DFT results

At the DFT (r2SCAN) level, Ti2CrNi in P4/mmm shows an imaginary dielectric function ε<sub>2</sub> (interband only) at 3 eV of 24 and an imaginary dielectric function ε<sub>2</sub> (interband only) at 5 eV of 9.7.
According to DFT (r2SCAN), PmCmV<sub>2</sub>O<sub>8</sub> in I-4m2 has a sizes of spin moments without 4f moments (with spin-orbit coupling, Cm) of 6.15 μB and a net spin magnetic moment with spin-orbit coupling, excluding 4f moments of 6.84 μB per formula unit.
At the r2SCAN+rVV10 level, Li(O2)4 in R-3m shows a G-modulus of 14.1 GPa, a Young's modulus (Y) of 35.2 GPa, a transverse contraction ratio of 0.25, a density of 2.15 g/cm^3, a hydrostatic bulk modulus of 22.9 GPa and a Ranganathan–Ostoja-Starzewski anisotropy index of 0.34.
At the r2SCAN+rVV10 shifted to the HSE06 gap level, AuSO<sub>4</sub> in Pbca shows a refractive index in the long-wavelength limit of 2.08, an ion-clamped dielectric constant of 4.31, an index of refraction at 589 nm of 2.25, a long-wavelength Δn of 0.359, a birefringence at 589 nm of 0.548 and an Abbe number of 6.2.
According to DFT (r2SCAN), Rh6Ir2Cu in C2/m has an abs. cross section per particle volume (small sphere in water, 400–700 nm) of 6.9 μm²/μm³ and an abs. cross section per particle volume (small sphere in water, 700–1350 nm) of 1.4 μm²/μm³.
According to DFT (r2SCAN), Ce<sub>6</sub>Pd<sub>6</sub>P<sub>17</sub> in I-43m has a relative change in magnetic moment per unit volumetric strain, (dM/M)/(dV/V) of 0.14 and a hydrostatic bulk modulus of 94.5 GPa.
At the DFT (r2SCAN) level, K<sub>2</sub>Li<sub>2</sub>ZrO<sub>4</sub> in C2/m shows a minimum Li–O interatomic distance of 1.90 Å, a minimum Zr–O interatomic distance of 2.11 Å and a minimum K–O interatomic distance of 2.81 Å.
According to DFT (r2SCAN), LaCuAuIn in F-43m has an Au 5d PDOS per atom integrated over occupied states of 9.5, an occupied Au 5d band center relative to the Fermi level of -4.70 eV, an In 5s PDOS per atom integrated over occupied states of 1.3, an occupied In 5s band center relative to the Fermi level of -5.51 eV, an In 5p PDOS per atom integrated over occupied states of 2.4 and an occupied In 5p band center relative to the Fermi level of -2.39 eV.